Calculated properties

SnSSe (space group P3m1), phosphorus-on-sulfur substitution (site 2 of 2), 1 in 8 by PBEsol+D3(BJ) → calculated HOMO-LUMO gap 0.000 eV
SnSi₂O₆ (space group C2), gallium-on-tin substitution, 1 in 4 by PBE → unit-cell parameter a 9.325 Å, unit cell dimension b 4.975 Å, lattice parameter c 5.735 Å, average bond length at the dopant site (4 nearest neighbors) 1.847 Å, volume change per atom -0.697 %